First-principles data

r2SCAN+rVV10 run on a shorted capacitor of tetragonal (P4mm) PbZr0.5Ti0.5O3 (001) between Ag(001) electrodes, 16 cation planes thick, ending in (Zr,Ti)O2 below and PbO above, ordered alloy, fcc Ag strained to fit the film, single domain, polarized away from the top interface, planes counted from the interface that the polarization points away from (remark: not checked against measurements; an interface reacted) finished: electronic density of states D(E_F) in cation layer 13 = 0.00013 per eV per cation, electronic density of states D(E_F) in cation layer 14 = 0.011 per eV per cation, electronic density of states D(E_F) in cation layer 15 = 0.014 per eV per cation, electronic density of states D(E_F) in cation layer 16 = 0.32 per eV per cation